{"formula": "Zn2Al5", "sg": "C2/m, monoclinic", "xc": "PBE", "average DOS within approximately ±0.2 eV of the Fermi level [states/eV per atom]": 0.380}
{"formula": "Ta2Si3C5", "sg": "P3m1, trigonal", "xc": "LDA", "average DOS within approximately ±0.2 eV of the Fermi level [states/eV per atom]": 0.296}